Calculated properties

When O3 Sc1 Ti1 (Pnma) is calculated with r2SCAN meta-GGA, the ΔHf is -3.44 eV/atom.

We ran r2SCAN+U+rVV10 on F5 K2 Mn1 (C2/m) (remark: the magnetic order is undecided) and found that its magnetic moment is 0.50 μB/atom.

When Cs1 F5 Ni1 Pd1 (Imma) is calculated with r2SCAN+U, the density ρ is 5.07 g/cm^3 and the ΔE vs. competing phases is -1 meV atom⁻¹.

When Al3 Zr4 (P6/mmm) is calculated with r2SCAN meta-GGA, the density ρ is 5.36 g/cm^3, the ΔE vs. competing phases is -41 meV atom⁻¹, the E_coh per atom is 5.30 eV/atom and the D(EF) is 0.47 per eV per atom. Experimentally, Al3 Zr4 (P6/mmm) has a density of 5.3 g/cm³.

When Cs3 Fe1 O5 W1 (Cmc2₁) is calculated with r2SCAN+U, the density ρ is 4.51 g/cm^3 and the ΔE vs. competing phases is 108 meV atom⁻¹.

When SrSc2O4 (Cmcm) is calculated with DFT (PBE), the magnetic moment is 0.00 μB/atom.

When KPdCl3 (Cmcm) is calculated with r2SCAN meta-GGA, the V/N is 23.4 Å3/atom.

We ran r2SCAN meta-GGA on Ba2 O9 Si3 Sr1 (P1̄) and found that its magnetic moment is 0.00 μB/atom.

When K2FeTcO6 (Fm-3m) is calculated with r2SCAN+U, the density ρ is 4.55 g/cm^3 and the ΔE vs. competing phases is 144 meV atom⁻¹.

We ran HSE06 hybrid DFT on VMoO5 (P4/nmm) and found that its ΔHf is -2.22 eV/atom.

We ran r2SCAN meta-GGA on Hf1 Hg1 O3 (R3̄c) and found that its V/N is 13.0 Å3/atom.

We ran r2SCAN meta-GGA on Cs4 O7 P2 (C2/m) and found that its density ρ is 4.44 g/cm^3, its ΔE vs. competing phases is 11 meV atom⁻¹ and its E_coh per atom is 4.66 eV/atom.

We ran PBE0 on ReO3-type ScF₃ and found that its theoretical minimum vertical gap between the valence and conduction bands is 10.09 eV, its density ρ is 2.58 g/cm^3 and its ΔE vs. competing phases is -4195 meV atom⁻¹. Experiment gives it a density of 2.5 g/cm³.

When Ce1 Si3 (Pm3̄m) is calculated with r2SCAN meta-GGA, the density ρ is 5.18 g/cm^3, the ΔE vs. competing phases is 254 meV atom⁻¹, the E_coh per atom is 4.75 eV/atom and the D(EF) is 0.83 per eV per atom.

We ran HSE06 hybrid DFT on Au1 Li1 Lu2 O4 (R3m) and found that its theoretical minimum vertical gap between the valence and conduction bands is 3.69 eV and its density ρ is 9.05 g/cm^3.

When LuAgAl (P-62m) is calculated with r2SCAN meta-GGA, the G is 41 GPa and the modulus of elasticity is 106 GPa.

We ran r2SCAN+rVV10 on Au1 Ba2 O3 Sb1 (P3m1) and found that its density ρ is 5.72 g/cm^3 and its E_coh per atom is 4.57 eV/atom.

We ran r2SCAN meta-GGA on Cu1 Ge1 Sc1 (P6₃mc) and found that its V/N is 16.3 Å3/atom.

When Cs₂AgSbBr₆ double perovskite is calculated with r2SCAN meta-GGA, the V/N is 35.5 Å3/atom.

We ran DFT (PBE) on Cr5MnAs2 (P-4m2) and found that its V/N is 11.9 Å3/atom.

We ran r2SCAN meta-GGA on CuU3O10 (P-1) and found that its V/N is 14.7 Å3/atom.

When Ag1 Bi1 Cl2 Se1 (Cmcm) is calculated with r2SCAN meta-GGA, the V/N is 25.8 Å3/atom.

When Ac3 K2 Te4 (P3̄m1) is calculated with r2SCAN meta-GGA, the magnetic moment is 0.00 μB/atom.

When C2 Ca1 (C2/m) is calculated with r2SCAN meta-GGA, the ΔHf is -0.13 eV/atom. Experiment gives C2 Ca1 (C11, I4/mmm) a formation enthalpy of -59.8 kJ/mol (298 K).

We ran r2SCAN meta-GGA on bismuthinite (Bi₂S₃) (Pnma) and found that its magnetic moment is 0.00 μB/atom.

When TiFeCoGe (P4/nmm) is calculated with r2SCAN meta-GGA, the compression modulus is 176 GPa.

When SrMn(AsO4)2 (P-3) is calculated with r2SCAN+U, the V/N is 12.7 Å3/atom.

We ran r2SCAN meta-GGA on Ge1 Li2 Mg1 S4 (Pmn2₁) and found that its V/N is 20.8 Å3/atom.

We ran r2SCAN meta-GGA on Co1 O6 Ti2 Tl1 (P3̄1m) and found that its theoretical minimum vertical gap between the valence and conduction bands is 2.02 eV.

We ran r2SCAN meta-GGA on perovskite SrRhO₃ (Pnma) and found that its largest atomic magnetic moment is 0.50 μ_B, its magnetisation μ0M is 0.19 T, its spin polarization ratio at the Fermi energy (absolute value) is 100 % and its ferromagnetic stabilization energy relative to the lowest competing magnetic order is 17 meV per magnetic atom.

We ran r2SCAN meta-GGA on Nb3 S6 Sn1 (P6₃22) and found that its V/N is 21.3 Å3/atom.

We ran r2SCAN meta-GGA on Fe2 S3 (R3̄c) and found that its max. AM spin splitting is 0.44 eV and its altermagnetic (AM) stabilisation energy ΔE = min(E_non-AM) − min(EAM) is 176.3 meV per magnetic atom.